Computed values

- orthorhombic Ag2Mg [Cmcm]: LDA electronic density of states near the Fermi level (within about 0.4 eV) 0.316 states/eV per atom
- monoclinic Rh4Co3FeSc4 [P2/m]: PBE electronic density of states near the Fermi level (within about 0.4 eV) 1.019 states/eV per atom, spin polarisation in the vicinity of the Fermi level -23.00 %, largest local magnetic moment (spin contribution) 2.350 μB, energy of mixing ΔE_mix (reference states: ScFeRh and ScCoRh, both in space group Imma) -1.385 meV/atom